Calculated properties

| Formula | Symmetry | System | Method | Result |
|---|---|---|---|---|
| MgHg4Se5 | I-4m2 | interstitial Cu | the study of a defect (r2SCAN+rVV10, against HSE06's band edges) | defect's formation energy in mid-gap, under the growth that favours it 0.11 eV; interstitial's formation energy in mid-gap, from its element 0.11 eV |
| ScNi4P3 | P4/mmm | (102) surface | the study of adsorption in HSE06 (starting from r2SCAN's structures) | adsorption energy of H by HSE06 0.316 eV; adsorption energy of CO by HSE06 -1.22 eV; adsorption energy of H less that of CO by HSE06 1.54 eV |
| InSiSe3 | P-31m | - | r2SCAN+rVV10 | magnetic moment 0.00 μB/atom |
| HfRe2 | P63/mmc | - | DFT-r2SCAN | formation energy -0.44 eV/atom |
| Sc3InS6 | R3 | - | r2SCAN+rVV10 | density 3.45 g/cm³; energy above competing phases 40 meV/atom; cohesive energy 5.17 eV/atom |
| Ag2BeGeS4 | I-4 | - | DFT-r2SCAN | electronic permittivity by r2SCAN 6.44 |
| double perovskite Sr2AlTaO6 | - | - | HISS | calculated band gap by HISS 6.03 eV; calculated excess of the least direct gap over the band gap by HISS 0.00 eV |
| K2HfBr6 | P21/c | - | r2SCAN+rVV10 | calculated least direct gap 3.75 eV |